## NaInTe2 [I4/mcm]
r2SCAN+rVV10 results
theoretical density: 5.29 g/cm3
signed distance to the hull of all other phases (positive above): -20 meV atom⁻¹
energy of cohesion: 2.93 eV/atom

## Sr2Nb5O9 [P4/mmm]
r2SCAN+rVV10 results
theoretical density: 6.32 g/cm3
signed distance to the hull of all other phases (positive above): 12 meV atom⁻¹
energy of cohesion: 6.81 eV/atom
Fermi-level density of states: 0.14 per eV per atom

## NO2 [P63mc]
r2SCAN+D4 results
theoretical density: 1.97 g/cm3
signed distance to the hull of all other phases (positive above): 110 meV atom⁻¹
expt.: NO2 (solid, Im-3): density = 1.979 g/cm³ (78 K)

## Sr2CaCd2 [I4/mmm]
DFT-PBEsol results
theoretical density: 4.37 g/cm3
Fermi-level density of states: 0.73 per eV per atom

## TlCdF3 [Pm-3m]
rev-vdW-DF2 results
theoretical density: 7.11 g/cm3
signed distance to the hull of all other phases (positive above): 10 meV atom⁻¹
expt.: density = 7.309 g/cm³ (perovskite (cubic), 298 K, X-ray)

## MgCo4Ge6 [I-42m]
DFT-r2SCAN results
theoretical density: 7.21 g/cm3
signed distance to the hull of all other phases (positive above): 0 meV atom⁻¹
energy of cohesion: 4.11 eV/atom
Fermi-level density of states: 0.26 per eV per atom

## Ni3MnO4 [Pm-3m]
r2SCAN+U results
theoretical density: 6.37 g/cm3
signed distance to the hull of all other phases (positive above): 38 meV atom⁻¹

## KZnAs [P6_3/mmc]
r2SCAN+rVV10 results
theoretical density: 3.87 g/cm3
signed distance to the hull of all other phases (positive above): -100 meV atom⁻¹
energy of cohesion: 2.48 eV/atom

## KB2PO6 [Cc]
r2SCAN+rVV10 results
theoretical density: 2.30 g/cm3
signed distance to the hull of all other phases (positive above): 40 meV atom⁻¹
energy of cohesion: 5.94 eV/atom

## SrAlSnTaO6 [R3m]
r2SCAN+rVV10 results
theoretical density: 7.15 g/cm3
signed distance to the hull of all other phases (positive above): 104 meV atom⁻¹
energy of cohesion: 6.36 eV/atom

## Lu3GaZr2F20 [P1]
DFT-r2SCAN results
theoretical density: 4.64 g/cm3
signed distance to the hull of all other phases (positive above): 50 meV atom⁻¹
energy of cohesion: 5.70 eV/atom

## LaAgO2 [R-3m]
DFT-r2SCAN results
theoretical density: 5.95 g/cm3
signed distance to the hull of all other phases (positive above): 23 meV atom⁻¹
energy of cohesion: 5.49 eV/atom

## LiMnTe2 [P4/mmm]
DFT-r2SCAN results
theoretical density: 5.59 g/cm3
signed distance to the hull of all other phases (positive above): 117 meV atom⁻¹
energy of cohesion: 2.97 eV/atom
Fermi-level density of states: 0.38 per eV per atom

## TlAuS [Pmma]
r2SCAN+rVV10 results
theoretical density: 9.29 g/cm3
signed distance to the hull of all other phases (positive above): 22 meV atom⁻¹
energy of cohesion: 3.37 eV/atom

## Pm2GeBr2 [R-3m]
optB86b-vdW results
theoretical density: 5.70 g/cm3
signed distance to the hull of all other phases (positive above): -32 meV atom⁻¹

## D022 NbNi3
DFT-r2SCAN results
theoretical density: 9.26 g/cm3
signed distance to the hull of all other phases (positive above): 7 meV atom⁻¹
energy of cohesion: 5.37 eV/atom
Fermi-level density of states: 0.38 per eV per atom

## NaTiON [Pmmn], spin-unpolarized
DFT-r2SCAN results
theoretical density: 3.26 g/cm3
energy of cohesion: 5.42 eV/atom

## NbNiGa [F-43m]
r2SCAN+rVV10 results
theoretical density: 7.96 g/cm3
energy of cohesion: 5.34 eV/atom

## CaZrTaN3 [P3m1]
DFT-r2SCAN results
theoretical density: 8.07 g/cm3
signed distance to the hull of all other phases (positive above): 57 meV atom⁻¹
energy of cohesion: 6.59 eV/atom
Fermi-level density of states: 0.18 per eV per atom

## SrBe3P3 [P4_2mc]
DFT-r2SCAN results
theoretical density: 2.99 g/cm3
signed distance to the hull of all other phases (positive above): 81 meV atom⁻¹
Fermi-level density of states: 0.07 per eV per atom

## BaAuSF [P4/nmm]
r2SCAN+rVV10 results
theoretical density: 7.82 g/cm3
signed distance to the hull of all other phases (positive above): 174 meV atom⁻¹
energy of cohesion: 4.62 eV/atom

## KCu4AuS2 [P4/mmm]
DFT-r2SCAN results
theoretical density: 6.24 g/cm3
Fermi-level density of states: 0.105 per eV per atom

## Th2O3Se [P4/nmm]
r2SCAN+rVV10 results
theoretical density: 9.76 g/cm3
signed distance to the hull of all other phases (positive above): 4 meV atom⁻¹
energy of cohesion: 7.75 eV/atom

## 1T-PtTe2
DFT-r2SCAN results
theoretical density: 9.56 g/cm3
signed distance to the hull of all other phases (positive above): -79 meV atom⁻¹
energy of cohesion: 3.84 eV/atom
Fermi-level density of states: 0.38 per eV per atom
expt.: density = 9.8 g/cm³ (CdI2 type, single crystal, slightly Pt-deficient, trace S, hydrostatic weighing)